DFT results

According to r2SCAN+rVV10, hexagonal MoB<sub>2</sub>Te<sub>4</sub> (P-6m2) (temperature: 300) has a maximum directional lattice thermal conductivity at 300 K from the Boltzmann transport equation with r2SCAN of 52.96 W/m·K, an isotropic average of the lattice thermal conductivity tensor at 300 K without isotopic disorder (phonon Boltzmann equation, r2SCAN meta-GGA) of 46.81 W/m·K, a four-phonon contribution to the total scattering rate of heat-carrying phonons at 300 K (BTE, r2SCAN) of 4.0 %, a Λ at κ<sub>cum</sub>/κ<sub>L</sub> = 0.5 (r2SCAN phonon BTE, 300 K) of 151.5 nm, a r2SCAN phonon thermal conductivity in the a direction at 300 K from Boltzmann transport theory of 52.96 W/m·K and a lattice thermal cond. κ<sub>latt</sub> ∥ b (T = 300 K, r2SCAN, Boltzmann eq.) of 52.96 W/m·K.
According to DFT-r2SCAN, Hf4O5N2 (I4cm) (temperature: 300) has a maximum directional lattice thermal conductivity at 300 K from the Boltzmann transport equation with r2SCAN of 6.97 W/m·K, an isotropic average of the lattice thermal conductivity tensor at 300 K without isotopic disorder (phonon Boltzmann equation, r2SCAN meta-GGA) of 6.82 W/m·K, a four-phonon contribution to the total scattering rate of heat-carrying phonons at 300 K (BTE, r2SCAN) of 4.8 %, a Λ at κ<sub>cum</sub>/κ<sub>L</sub> = 0.5 (r2SCAN phonon BTE, 300 K) of 108.9 nm, a r2SCAN phonon thermal conductivity in the a direction at 300 K from Boltzmann transport theory of 6.72 W/m·K and a lattice thermal cond. κ<sub>latt</sub> ∥ b (T = 300 K, r2SCAN, Boltzmann eq.) of 6.72 W/m·K.